{"compound": "GeHfO4", "space_group": "Cmmm", "method": "TASK", "conduction-band effective mass [m₀]": 0.39}
{"compound": "Rb2NaAgTiSe4", "space_group": "C222", "method": "r2SCAN meta-GGA", "conduction-band effective mass [m₀]": 1.39}
{"compound": "YScO4", "space_group": "Cm", "method": "DFT (PBEsol)", "remark": "doubtful: two programs disagree under PBEsol", "conduction-band effective mass [m₀]": 1.69}
{"compound": "Zn2GeTe4", "space_group": "I-4", "method": "WC", "remark": "doubtful", "conduction-band effective mass [m₀]": 0.07}
{"compound": "cesium beryllium bromide CsBeBr3", "space_group": "C2/m", "method": "AM05", "conduction-band effective mass [m₀]": 0.34}
{"compound": "lead tantalum oxide Pb3Ta2O8", "space_group": "R-3m", "method": "DFT (PBEsol)", "conduction-band effective mass [m₀]": 1.33}
{"compound": "potassium barium tungsten oxide K2BaW2O8", "space_group": "R-3m", "method": "WC", "conduction-band effective mass [m₀]": 0.49}
{"compound": "cesium rubidium zinc selenide CsRbZnSe", "space_group": "F-43m", "method": "WC", "conduction-band effective mass [m₀]": 0.29}